DFT results

| crystal | symmetry | theory | electronic permittivity by r2SCAN |
|---|---|---|---|
| CsIrO4 | C2/c | r2SCAN meta-GGA | 3.35 |
| B2HfO6Sr | R-3c | r2SCAN meta-GGA | 3.12 |
| AlN2NaZn | P2/m | r2SCAN meta-GGA | 4.70 |
| PbSb2O6-type strontium metaantimonate | - | r2SCAN meta-GGA | 3.24 |
| AlF6Li2Na | R3 | r2SCAN meta-GGA | 1.89 |
| K2Se3 (potassium triselenide) | P2_12_12 | r2SCAN meta-GGA | 4.78 |
| Cu3Li5S4 | Pm | r2SCAN meta-GGA | 6.27 |
| LiCuO | I4/mmm | r2SCAN meta-GGA | 5.47 |
| Li2ZnSiO4 | Pc | r2SCAN meta-GGA | 2.84 |
| normal spinel magnesium orthotitanate | - | r2SCAN meta-GGA | 3.56 |
| Ba2Ta4Se5S3 | Cm | r2SCAN meta-GGA | 11.48 |
| CaGaN2Na | P2/m | r2SCAN meta-GGA | 5.85 |
| TaOI3 (tantalum oxytriiodide) | C2/m | r2SCAN meta-GGA | 5.84 |
| Cs2Zn3TeS3 | Cc | r2SCAN meta-GGA | 4.71 |
| Cs2P4O11 | P1 | r2SCAN meta-GGA | 2.23 |
| Ga2GeN4Zn | I-4 | r2SCAN meta-GGA | 5.55 |
| AuC2Rb | P4/mmm | r2SCAN meta-GGA | 3.75 |
| NaAgCl4 | P21/c | r2SCAN meta-GGA | 3.75 |
| MgZn2S3 | Imm2 | r2SCAN meta-GGA | 4.80 |
| Ba2GaO6Ta | Fm-3m | r2SCAN meta-GGA | 4.49 |
| H8I4N2 | C2/m | r2SCAN meta-GGA | 3.99 |
| Cs2O3Sn2 | I2_13 | r2SCAN meta-GGA | 4.27 |
| Ga3Hg2InTe8 | P-4 | r2SCAN meta-GGA | 10.01 |
| β-NaFeO2-type zinc germanium nitride | - | r2SCAN meta-GGA | 5.48 |